BaZnGeSe4 in Ama2 by DFT-r2SCAN → V/N 29.3 Å3/atom